Calculated properties

According to LAK on r²SCAN geometries, an O atom (bonded to 3 In; 3.42 Å from the defect) at an O vacancy holding two H (charge +2; as one H on metal and a hydroxyl; the missing O was bonded to 2 In and 1 Zn; nearest metals In at 2.0 Å, Zn at 2.5 Å, Zn at 2.8 Å, Zn at 3.7 Å and Ga at 4.0 Å) in amorphous InGaZnO4 of low density (4.75 g/cm³) (remark: such values missed their lab check; a learned potential made the glass; includes a lasting rearrangement of the glass) has a nuclear quadrupole coupling constant C_Q of ¹⁷O of 4.92 MHz.